Computed values

r²SCAN gives BeAs9 in P3m1 a fraction of incident solar radiation absorbed by a flat surface of 55 %, a localized surface plasmon resonance quality factor −ε1/ε2 at 633 nm of 0.00, a R at 633 nm of 42 %, a daylight transmittance at a film thickness of 10 nm of 28 %, a ΔR between polarizations at 633 nm of 3 points and a ⟨ε2^inter⟩ (λ = 800–2500 nm) of 20.8.
r²SCAN predicts that Ir4GeP in P4/mmm has a fraction of incident solar radiation absorbed by a flat surface of 30 %, a localized surface plasmon resonance quality factor −ε1/ε2 at 800 nm of 3.30, a R at 800 nm of 89 %, a daylight transmittance at a film thickness of 10 nm of 46 % and a ΔR between polarizations at 800 nm of 1 points.
r²SCAN predicts that Th₃CTe in Cmcm has a fraction of incident solar radiation absorbed by a flat surface of 44 %, a localized surface plasmon resonance quality factor −ε1/ε2 at 633 nm of 0.22, a R at 633 nm of 53 % and a VLT of a 10 nm film of 34 %.
r2SCAN+rVV10 gives RbHf₂Se₆ in Immm a fraction of incident solar radiation absorbed by a flat surface of 59 %, a localized surface plasmon resonance quality factor −ε1/ε2 at 633 nm of 0.00, a R at 633 nm of 40 %, a daylight transmittance at a film thickness of 200 nm of 3 % and a ΔR between polarizations at 633 nm of 42 points.
r²SCAN predicts that CaAlSi3 in P3m1 has a fraction of incident solar radiation absorbed by a flat surface of 48 %, a localized surface plasmon resonance quality factor −ε1/ε2 at 300 nm of 0.11, a R at 300 nm of 52 %, a daylight transmittance at a film thickness of 10 nm of 28 %, a ΔR between polarizations at 300 nm of 8 points and a principal plasma energy ratio ħω_p,mid/ħω_p,max of 1.
r²SCAN predicts that MgPdGa in P6₃/mmc has a fraction of incident solar radiation absorbed by a flat surface of 24 %, a localized surface plasmon resonance quality factor −ε1/ε2 at 633 nm of 1.70, a R at 633 nm of 80 % and a daylight transmittance at a film thickness of 10 nm of 46 %.
r2SCAN+rVV10 predicts that HfTiCF2 in P3m1 has a fraction of incident solar radiation absorbed by a flat surface of 45 %, a localized surface plasmon resonance quality factor −ε1/ε2 at 633 nm of 0.00 and a R at 633 nm of 59 %.
r²SCAN gives Na₈Pd₃As in R3m a fraction of incident solar radiation absorbed by a flat surface of 37 %, a localized surface plasmon resonance quality factor −ε1/ε2 at 633 nm of 0.66, a R at 633 nm of 57 %, a daylight transmittance at a film thickness of 10 nm of 50 %, a ΔR between polarizations at 633 nm of 7 points and a principal plasma energy ratio ħω_p,mid/ħω_p,max of 1.